Calculated properties

The (110) surface of Y3ScAg2 (P4/mmm) (5.0 Å film) was studied in HSE03, where its density of electronic states g(E) within roughly 0.2 eV on either side of the Fermi level equals 0.983 states/eV per atom. The (100) surface of BaMgAg (I4/mmm) (11.8 Å film) was studied in PBEsol+D3(BJ), where its density of electronic states g(E) within roughly 0.2 eV on either side of the Fermi level equals 0.723 states/eV per atom.